DFT results

interstitial O near the interface of Al2O3 on GaN(0001) (5.9 Å into the GaN from interface 1, the Ga face, (0001), of GaN against Al2O3, bonded to 4 Ga at charge +2, bonded to 3 Ga + 1 N at charge 0) was studied in HISS (remark: one site in one model; shallow levels aren't counted; includes a wider rearrangement of the stack; the defect moves or rebonds away from this site), where its equilibrium charge state with EF = E_VBM of GaN equals 2 e and its q (EF at GaN CBM) equals 0.00 e.
Al2SiO5/GaN(0001) interface with a nearby nitrogen vacancy (6.1 Å into the GaN from interface 2 (N-face (000-1) GaN against Al2SiO5), site bonded to 4 Ga) was studied in HISS (remark: one site in one model; shallow levels aren't counted), where its equilibrium charge state with EF = E_VBM of GaN equals 3 e and its q (EF at GaN CBM) equals -1 e.
near-interface Ga vacancy in a pseudomorphic Al0.5Ga0.5N/GaN(0001) heterostructure (1.0 Å from interface 2 into the Al0.5Ga0.5N facing the N-polar (000-1) face of GaN, bonded to 4 N) was studied in r2SCAN meta-GGA (remark: one site in one model; shallow levels aren't counted), where its equilibrium charge state with EF = E_VBM of GaN equals 0.00 e and its q (EF at GaN CBM) equals -3 e.
Within TASK, interstitial O near SiO2-covered polar faces of GaN (3.0 Å into the GaN from interface 1, the Ga face, (0001), of GaN against SiO2, bonded to 4 Ga at charge +2, bonded to 3 Ga + 1 N at charge 0) (remark: one site in one model; shallow levels aren't counted; includes a wider rearrangement of the stack; the defect moves or rebonds away from this site) is found to have an equilibrium charge state with EF = E_VBM of GaN of 2 e and a q (EF at GaN CBM) of 0.00 e.
a Si dangling bond (backed by three N) with added Br near the interface of Si3N4 on the polar faces of GaN (1.0 Å into the amorphous Si3N4 from interface 2, the N face, (000-1), of GaN against Si3N4) was studied in r2SCAN meta-GGA (remark: one site in one model; shallow levels aren't counted; a lower structure may be missing; the defect moves or rebonds away from this site), where its equilibrium charge state with EF = E_VBM of GaN equals 1 e and its q (EF at GaN CBM) equals 0.00 e.
a near-interface H interstitial at HfO2 on GaN(0001) (2.5 Å from interface 1 on the GaN side, Ga-polar GaN(0001)/HfO2, bound to 1 N in the +1 charge state and 3 Ga in the -1 state) was studied in TASK (remark: one site in one model; shallow levels aren't counted), where its equilibrium charge state with EF = E_VBM of GaN equals 1 e and its q (EF at GaN CBM) equals -1 e.